AlNiRuMg(110) (F-43m), 12.6 Å film by optB88-vdW (remark: doubtful: it includes the strain energy of another functional's geometry) → specific surface energy 1.99 J m⁻²
In5AgNi2Pd2(11-20) (P3m1), 4.4 Å film by r2SCAN+rVV10 → specific surface energy 1.18 J m⁻²